Cu3O2F2 in #14
functional: r²SCAN
elastic constant (C46): -4.9 GPa

AgTe2F9 in #2
functional: r²SCAN
elastic constant (C11): 34.9 GPa
elastic constant (C12): 18.6 GPa
elastic constant (C13): 23.6 GPa
elastic constant (C22): 42.9 GPa
elastic constant (C23): 28.9 GPa
elastic constant (C33): 52.4 GPa

MnPSe3 (manganese phosphorus triselenide) in #12
functional: r2SCAN+rVV10
elastic constant (C44): 7.5 GPa
elastic constant (C55): 7.1 GPa
elastic constant (C66): 31.6 GPa
elastic constant (C15): 1.1 GPa
elastic constant (C25): -1.3 GPa
elastic constant (C35): -0.2 GPa

Sr5SnTe6 in C2/m
functional: r2SCAN+rVV10
elastic constant (C44): 32.9 GPa
elastic constant (C55): 32.9 GPa
elastic constant (C66): 23.9 GPa
elastic constant (C15): -12.6 GPa
elastic constant (C25): 12.6 GPa
elastic constant (C35): 0.0 GPa

MnAl2Se2S2 in #5
functional: r²SCAN
elastic constant (C46): -0.3 GPa

KLaPdO3 in #12
functional: r²SCAN
elastic constant (C11): 198 GPa
elastic constant (C12): 62.4 GPa
elastic constant (C13): 39.0 GPa
elastic constant (C22): 250 GPa
elastic constant (C23): 35.0 GPa
elastic constant (C33): 80.9 GPa

YRh2GeSi in #129
functional: r²SCAN
elastic constant (C11): 232 GPa
elastic constant (C12): 115 GPa
elastic constant (C13): 135 GPa
elastic constant (C33): 222 GPa
elastic constant (C44): 57.6 GPa
elastic constant (C66): 65.9 GPa

TaNb4Zn in P4/mmm
functional: r²SCAN
elastic constant (C11): 240 GPa
elastic constant (C12): 154 GPa
elastic constant (C13): 127 GPa
elastic constant (C33): 256 GPa
elastic constant (C44): 36.3 GPa
elastic constant (C66): 65.6 GPa

Sr2PtZn2 in #12
functional: r²SCAN
elastic constant (C44): 18.9 GPa
elastic constant (C55): 18.1 GPa
elastic constant (C66): 18.0 GPa
elastic constant (C15): -4.4 GPa
elastic constant (C25): -3.8 GPa
elastic constant (C35): -7.6 GPa

CoZn6 in #65
functional: r²SCAN
elastic constant (C11): 176 GPa
elastic constant (C12): 82.5 GPa
elastic constant (C13): 43.0 GPa
elastic constant (C22): 171 GPa
elastic constant (C23): 81.3 GPa
elastic constant (C33): 149 GPa

CrCoP2 in #11
functional: r²SCAN
elastic constant (C46): 6.6 GPa

Zr6N5 in #12
functional: r²SCAN
elastic constant (C46): 12.9 GPa

SrCo3O6 in C2/m
functional: r2SCAN+U
elastic constant (C46): 15.6 GPa

PdInGa5 in P4/mmm
functional: r²SCAN
remark: elastically unstable
elastic constant (C11): 83.8 GPa
elastic constant (C12): 48.2 GPa
elastic constant (C13): 55.9 GPa
elastic constant (C33): 81.6 GPa
elastic constant (C44): -23.3 GPa
elastic constant (C66): 9.8 GPa

Fe5Ge2 in #12
functional: r²SCAN
elastic constant (C44): 97.1 GPa
elastic constant (C55): 65.0 GPa
elastic constant (C66): 101 GPa
elastic constant (C15): -4.7 GPa
elastic constant (C25): -0.7 GPa
elastic constant (C35): -29.4 GPa

Ru2RhGa3 in #65
functional: r²SCAN
elastic constant (C44): 111 GPa
elastic constant (C55): 112 GPa
elastic constant (C66): 96.9 GPa

Zr9VO20 in #1
functional: r2SCAN+U
elastic constant (C24): 21.1 GPa
elastic constant (C25): -17.7 GPa
elastic constant (C26): -35.4 GPa
elastic constant (C34): 9.8 GPa
elastic constant (C35): 68.4 GPa
elastic constant (C36): -8.8 GPa

Rb2GeSe3 in #12
functional: r2SCAN+rVV10
remark: elastically unstable
elastic constant (C44): 1.0 GPa
elastic constant (C55): 9.9 GPa
elastic constant (C66): 1.9 GPa
elastic constant (C15): 5.2 GPa
elastic constant (C25): 0.2 GPa
elastic constant (C35): -1.4 GPa

CaRu2GeSi in #107
functional: r²SCAN
elastic constant (C11): 225 GPa
elastic constant (C12): 85.1 GPa
elastic constant (C13): 77.5 GPa
elastic constant (C33): 157 GPa
elastic constant (C44): 58.6 GPa
elastic constant (C66): 93.9 GPa

MgIrZn in #74
functional: r²SCAN
elastic constant (C11): 190 GPa
elastic constant (C12): 96.7 GPa
elastic constant (C13): 86.7 GPa
elastic constant (C22): 234 GPa
elastic constant (C23): 146 GPa
elastic constant (C33): 205 GPa

C4H8CdF4MoN2O4 in #154
functional: r2SCAN+rVV10
elastic constant (C11): 58.9 GPa
elastic constant (C12): 28.3 GPa
elastic constant (C13): 16.1 GPa
elastic constant (C33): 24.2 GPa
elastic constant (C44): 10.1 GPa
elastic constant (C14): 0.9 GPa

HfPt4Cu3 in #139
functional: r²SCAN
elastic constant (C11): 278 GPa
elastic constant (C12): 172 GPa
elastic constant (C13): 183 GPa
elastic constant (C33): 254 GPa
elastic constant (C44): 89.6 GPa
elastic constant (C66): 109 GPa

TiV2Pt in #40
functional: r²SCAN
elastic constant (C44): 111 GPa
elastic constant (C55): 97.3 GPa
elastic constant (C66): 95.7 GPa

Tb4Rh7Sb6 in Im-3m
functional: r²SCAN
elastic constant (C11): 199 GPa
elastic constant (C12): 98.2 GPa
elastic constant (C44): 67.6 GPa

LaRuIn2 in #63
functional: r²SCAN
elastic constant (C44): 51.8 GPa
elastic constant (C55): 63.8 GPa
elastic constant (C66): 6.6 GPa

InNb6S8 in #147
functional: r²SCAN
elastic constant (C11): 159 GPa
elastic constant (C12): 50.7 GPa
elastic constant (C13): 62.5 GPa
elastic constant (C33): 237 GPa
elastic constant (C44): 69.3 GPa
elastic constant (C14): 0.4 GPa

C18H32MnN2O8P2 in P-1
functional: r2SCAN+rVV10
elastic constant (C44): 4.2 GPa
elastic constant (C55): 18.5 GPa
elastic constant (C66): 10.9 GPa
elastic constant (C14): 1.0 GPa
elastic constant (C15): -8.3 GPa
elastic constant (C16): -1.2 GPa

Sr2ZnAs2 in #187
functional: r2SCAN+rVV10
elastic constant (C11): 93.4 GPa
elastic constant (C12): 39.5 GPa
elastic constant (C13): 20.7 GPa
elastic constant (C33): 58.1 GPa
elastic constant (C44): 29.1 GPa

Ni5Zn2Sn in #139
functional: r²SCAN
elastic constant (C11): 258 GPa
elastic constant (C12): 117 GPa
elastic constant (C13): 158 GPa
elastic constant (C33): 218 GPa
elastic constant (C44): 108 GPa
elastic constant (C66): 80.7 GPa

antiperovskite Ca3AuN
functional: r²SCAN
elastic constant (C11): 119 GPa
elastic constant (C12): 30.4 GPa
elastic constant (C44): 25.3 GPa

FeCrTe4 in #10
functional: r2SCAN+rVV10
elastic constant (C44): 19.8 GPa
elastic constant (C55): 11.3 GPa
elastic constant (C66): 11.3 GPa
elastic constant (C15): 0.9 GPa
elastic constant (C25): 8.0 GPa
elastic constant (C35): -8.7 GPa

YGa3Si in #12
functional: r²SCAN
elastic constant (C44): 37.0 GPa
elastic constant (C55): 51.9 GPa
elastic constant (C66): 38.1 GPa
elastic constant (C15): -12.5 GPa
elastic constant (C25): 8.2 GPa
elastic constant (C35): -24.8 GPa